1. CoTi3S6 in P-31c: r2SCAN average Bader volume of Co 10.4 Å3, average Bader volume of Ti 8.9 Å3, average Bader volume of S 22.4 Å3
2. PdAgAl2 in P4/mmm: r2SCAN imaginary part of the interband dielectric function at 0.5 eV 22, imaginary part of the interband dielectric function at 0.75 eV 10, imaginary part of the interband dielectric function at 1 eV 3.0, imaginary part of the interband dielectric function at 1.25 eV 2.0, imaginary part of the interband dielectric function at 1.5 eV 6.1, imaginary part of the interband dielectric function at 2 eV 19